Calculated properties

| formula | space group | system | method | remark | result |
|---|---|---|---|---|---|
| HfTiO4 | I41/a | interstitial Ti, in the growth that favours it most | r²SCAN with HSE06 band edges | further charges may be stable | formation energy E_f of the defect with charge +1 for a Fermi level at the top of the valence band -0.78 eV |
| delafossite CuAlO2 | R-3m | Mn on Cu's site, in the growth that favours it most | r²SCAN with HSE06 band edges | - | formation energy E_f of the defect with charge +1 for a Fermi level at the top of the valence band 0.40 eV |
| trirutile magnesium bismuthate | - | Cl-for-O substitution (Cl_{O}), 4f position, fractional coordinates 0.3, 0.3, 0, host decomposition products as atomic reservoirs | r²SCAN with HSE06 band edges | further charges may be stable | formation energy E_f of the defect with charge +1 for a Fermi level at the top of the valence band 1.15 eV |
| Sr₄Hf₃SnO₁₂ | P1̄ | Hf-site vacancy (V_{Hf}), Wyckoff site 1b, x = 0, y = 0, z = 0.5, growth conditions minimizing the defect formation energy | r²SCAN with HSE06 band edges | - | formation energy E_f of the defect with charge +4 for a Fermi level at the top of the valence band 2.02 eV; formation energy E_f of the defect with charge +2 for a Fermi level at the top of the valence band 4.29 eV |
| anatase (titania) | - | Ta-for-Ti substitution (Ta_{Ti}), in the growth environment that most promotes this defect | r²SCAN with HSE06 band edges | further charges may be stable | formation energy E_f of the defect with charge 0 for a Fermi level at the top of the valence band 0.15 eV |
| YScO₂Se | P2₁/m | Mn-for-Sc substitution (Mn_{Sc}), in the growth environment that most promotes this defect | r²SCAN with HSE06 band edges | - | formation energy E_f of the defect with charge +1 for a Fermi level at the top of the valence band 1.35 eV; formation energy E_f of the defect with charge 0 for a Fermi level at the top of the valence band 1.41 eV |
| ZnMoTeO₆ | P2₁2₁2 | Nb-for-Mo substitution (Nb_{Mo}), in the growth environment that most promotes this defect | r²SCAN+rVV10 with HSE06 band edges | - | formation energy E_f of the defect with charge -1 for a Fermi level at the top of the valence band 3.25 eV |
| Zn₂AlO₂N | Cmc2₁ | S-for-N substitution (S_{N}), atomic chemical potentials pinned by the products of host decomposition | r²SCAN with HSE06 band edges | further charges may be stable | formation energy E_f of the defect with charge +1 for a Fermi level at the top of the valence band -0.04 eV |
| ScAlTeO₆ | P3̄1c | Sc-site vacancy (V_{Sc}), in the growth environment that most promotes this defect | r²SCAN with HSE06 band edges | - | formation energy E_f of the defect with charge +3 for a Fermi level at the top of the valence band 5.10 eV |
| barium metaniobate | Pbam | Pm-for-Ba substitution (Pm_{Ba}), in the growth environment that most promotes this defect | r²SCAN with HSE06 band edges | further charges may be stable | formation energy E_f of the defect with charge +1 for a Fermi level at the top of the valence band -2.62 eV |
| α-Si3N4 | P31c | interstitial Si, in the growth that favours it most | r²SCAN with HSE06 band edges | - | formation energy E_f of the defect with charge +4 for a Fermi level at the top of the valence band -0.58 eV; formation energy E_f of the defect with charge +2 for a Fermi level at the top of the valence band -0.27 eV |
| BaAl₂Ge₂O₈ | C2/c | Sb-for-Ge substitution (Sb_{Ge}), 8f site at (0.08, 0.37, 0.52), most favorable growth conditions for the defect | r²SCAN with HSE06 band edges | - | formation energy E_f of the defect with charge +1 for a Fermi level at the top of the valence band -1.76 eV; formation energy E_f of the defect with charge 0 for a Fermi level at the top of the valence band 1.93 eV; formation energy E_f of the defect with charge -1 for a Fermi level at the top of the valence band 6.05 eV |
| Y₂Mo₄O₁₅ | P2₁/c | Gd-for-Y substitution (Gd_{Y}), in the growth environment that most promotes this defect | r²SCAN with HSE06 band edges | - | formation energy E_f of the defect with charge 0 for a Fermi level at the top of the valence band 0.07 eV |
| cubic dysprosia | - | Al-for-Dy substitution (Al_{Dy}), lattice site 8a (0 0 0), growth environment most favourable for its incorporation | r²SCAN with HSE06 band edges | further charges may be stable | formation energy E_f of the defect with charge +3 for a Fermi level at the top of the valence band 0.33 eV; formation energy E_f of the defect with charge +2 for a Fermi level at the top of the valence band 0.74 eV |
| BaSrCu2Se2F2 | P4mm | V on Cu's site, in the growth that favours it most | r²SCAN with HSE06 band edges | - | formation energy E_f of the defect with charge +4 for a Fermi level at the top of the valence band 1.78 eV; formation energy E_f of the defect with charge +2 for a Fermi level at the top of the valence band 1.03 eV |
| BaSr2GaO4F | I4/mcm | La on Ba's site, in the growth that favours it most | r²SCAN with HSE06 band edges | further charges may be stable | formation energy E_f of the defect with charge +1 for a Fermi level at the top of the valence band -2.75 eV; formation energy E_f of the defect with charge -1 for a Fermi level at the top of the valence band 7.37 eV |
| C₇H₇NO₆Sr | P1̄ | Cl-for-O substitution (Cl_{O}), 2i, frac. coords. 0.35 0.85 0.47, atomic μ fixed by the host's decomposition phases | r²SCAN+rVV10 with HSE06 band edges | - | formation energy E_f of the defect with charge +1 for a Fermi level at the top of the valence band -0.63 eV |
| perovskite potassium magnesium trifluoride | Pm3̄m | O-for-F substitution (O_{F}), in the growth environment that most promotes this defect | r²SCAN with HSE06 band edges | - | formation energy E_f of the defect with charge +1 for a Fermi level at the top of the valence band -0.01 eV |
| Mg(NH3)2Cl2 | C2/m | Mn on Mg's site, in equilibrium with the phases into which the crystal would decompose | r²SCAN+rVV10 with HSE06 band edges | The perfect crystal gains by a distortion that a defect or a carrier set off in another calculation, so it is probably unstable at 0 K, and these numbers are for the undistorted form | formation energy E_f of the defect with charge 0 for a Fermi level at the top of the valence band 0.12 eV |
| orthorhombic barium carbonate | Pnma | Cu in an interstitial position (Cuᵢ), in the growth environment that most promotes this defect | r²SCAN with HSE06 band edges | further charges may be stable | formation energy E_f of the defect with charge +2 for a Fermi level at the top of the valence band -1.76 eV; formation energy E_f of the defect with charge +1 for a Fermi level at the top of the valence band -0.72 eV |
| vanadium(V) oxide | Cc | Er-for-vanadium substitution (Er_{V}), lattice site 4a (0 0.13 0), growth environment most favourable for its incorporation | r²SCAN with HSE06 band edges | - | formation energy E_f of the defect with charge +4 for a Fermi level at the top of the valence band -1.65 eV; formation energy E_f of the defect with charge +3 for a Fermi level at the top of the valence band -0.83 eV |
| Mg5CdS6 | C2/m | Gd on Cd's site, in the growth that favours it most | r²SCAN with HSE06 band edges | further charges may be stable | formation energy E_f of the defect with charge +1 for a Fermi level at the top of the valence band -1.92 eV; formation energy E_f of the defect with charge 0 for a Fermi level at the top of the valence band 1.13 eV |
| Ba₂Y(CO₃)₂F₃ | Pbcn | La-for-Ba substitution (La_{Ba}), in the growth environment that most promotes this defect | r²SCAN with HSE06 band edges | - | formation energy E_f of the defect with charge +1 for a Fermi level at the top of the valence band -2.90 eV; formation energy E_f of the defect with charge 0 for a Fermi level at the top of the valence band 2.93 eV; formation energy E_f of the defect with charge -1 for a Fermi level at the top of the valence band 8.31 eV; formation energy E_f of the defect with charge -2 for a Fermi level at the top of the valence band 14.88 eV; formation energy E_f of the defect with charge -3 for a Fermi level at the top of the valence band 20.93 eV |
| BaHf₂O₅ | C2/m | La-for-Ba substitution (La_{Ba}), most favourable growth environment for this defect, position 4i, (x, y, z) = (0.15, 0, 0.5) | r²SCAN with HSE06 band edges | further charges may be stable | formation energy E_f of the defect with charge +1 for a Fermi level at the top of the valence band -4.05 eV |
| Cu2TiTe3 | C2/m | Nb on Ti's site, in the growth that favours it most | r²SCAN with HSE06 band edges | further charges may be stable | formation energy E_f of the defect with charge -1 for a Fermi level at the top of the valence band 1.19 eV |
| ordered Sr₀.₅Ca₁.₅Ge | Pmc2₁ | Mn-for-Ca substitution (Mn_{Ca}), lattice site 2a (0 0.33 0.37), growth environment most favourable for its incorporation | r²SCAN with HSE06 band edges | - | formation energy E_f of the defect with charge 0 for a Fermi level at the top of the valence band 0.71 eV |
| Ta₆O₁₃(TeO₃)₂ | P6₃/m | Te antisite on the Ta site (Te_{Ta}), in the growth environment that most promotes this defect | r²SCAN+rVV10 with HSE06 band edges | - | formation energy E_f of the defect with charge +1 for a Fermi level at the top of the valence band -1.55 eV; formation energy E_f of the defect with charge 0 for a Fermi level at the top of the valence band 1.27 eV; formation energy E_f of the defect with charge -1 for a Fermi level at the top of the valence band 3.51 eV |
| RbLaW2O8 | C2/m | W on La's site, in the growth that favours it most | r²SCAN with HSE06 band edges | - | formation energy E_f of the defect with charge +3 for a Fermi level at the top of the valence band -6.36 eV; formation energy E_f of the defect with charge +2 for a Fermi level at the top of the valence band -3.30 eV; formation energy E_f of the defect with charge +1 for a Fermi level at the top of the valence band 0.19 eV; formation energy E_f of the defect with charge 0 for a Fermi level at the top of the valence band 4.13 eV; formation energy E_f of the defect with charge -1 for a Fermi level at the top of the valence band 8.74 eV; formation energy E_f of the defect with charge -2 for a Fermi level at the top of the valence band 12.69 eV |
| ordered Hf₀.₇₅Ti₀.₂₅O₂ | P1̄ | N-for-O substitution (N_{O}), most favourable growth environment for this defect, position 2i, (x, y, z) = (0.04, 0.03, 0.62) | r²SCAN with HSE06 band edges | further charges may be stable | formation energy E_f of the defect with charge +2 for a Fermi level at the top of the valence band -0.15 eV |
| Mg₃Al₂Si₃O₁₂ garnet | - | Ti-for-Al substitution (Ti_{Al}), in the growth environment that most promotes this defect | r²SCAN with HSE06 band edges | - | formation energy E_f of the defect with charge 0 for a Fermi level at the top of the valence band 0.95 eV |
| barium aluminum niobate | Fm3̄m | Mn-for-Nb substitution (Mn_{Nb}), in the growth environment that most promotes this defect | r²SCAN with HSE06 band edges | - | formation energy E_f of the defect with charge +2 for a Fermi level at the top of the valence band 0.84 eV; formation energy E_f of the defect with charge +1 for a Fermi level at the top of the valence band 1.40 eV; formation energy E_f of the defect with charge 0 for a Fermi level at the top of the valence band 2.17 eV; formation energy E_f of the defect with charge -1 for a Fermi level at the top of the valence band 3.21 eV; formation energy E_f of the defect with charge -2 for a Fermi level at the top of the valence band 6.21 eV; formation energy E_f of the defect with charge -3 for a Fermi level at the top of the valence band 9.64 eV |
| Mg₂(BO₃)F | Pnma | S-for-F substitution (S_{F}), in the growth environment that most promotes this defect | r²SCAN with HSE06 band edges | further charges may be stable | formation energy E_f of the defect with charge +2 for a Fermi level at the top of the valence band 0.68 eV |